Simulation summary

crystal; symmetry; case; functional; remark; result
RuCo2GeSi2; P4mm, no. 99; -; DFT (PBEsol); -; calculated E_gap 0.00 eV
Nb-W-Mo compound NbWMo; -; (110) film, about 8 Å thick ({10-10} on the underlying hexagonal axes), with Ta for the outermost W; DFT (PBEsol); -; "mean nearest-neighbour distance 2.654 angstrom; thickness between the outermost atoms 6.301 angstrom; dNN between a substituted site and the rest of the film 2.621 angstrom"
tantalum molybdenum carbide (Ta3Mo3C4); P4mm, no. 99; (110) surface plane, 4.4 Å film; r2SCAN meta-GGA; -; vacuum work function 3.56 eV
Sc-Pt-In compound ScPtIn2; Cmcm, no. 63; -; HSEsol; -; mean density of states in a window of roughly ±0.2 eV centred on EF 0.343 states/eV per atom
magnesium gold fluoride (MgAu2F8); C2/m, no. 12; point defect O_{F} (site 1 of 3), 1 in 24; rVV10; -; ΔE_sub 2.69 eV
C40 CrSi2; P6222; Co substituting for Si, 1 in 18; TM; -; "total spin moment ms of the cell 2.997 μ_B; largest local spin magnetic moment μ_spin 0.966 μ_B"
silver indium selenide (AgInSe2); R-3m, no. 166; (11-20) surface plane, 7.9 Å film; HSE06 hybrid DFT; doubtful: it includes the strain energy of another functional's geometry; specific surface energy 0.09 J/m²
calcium titanium fluoride (CaTiF5); C2/c, no. 15; -; HISS; doubtful; calculated max. energy gap near EF 4.887 eV